DFT results

According to PBEsol, GB diffusion of S in the Σ5 (310)[001] symmetric tilt GB of fcc Rh (remark: the same calculation in r2SCAN missed its lab check) has an energy of the substitutional S above the most stable state of S there of 0.45 eV, an energy of the pair of substitutional S and a vacancy on Rh sites above the most stable state of S there of 1.16 eV and an energy of the S interstitial or interstitialcy above the most stable state of S there of 0.00 eV.